formula, case, functional, energy difference ΔE with respect to the P63/m phase [meV atom⁻¹]
beta-Si₃N₄, P63 before optimization, PBE, 0.00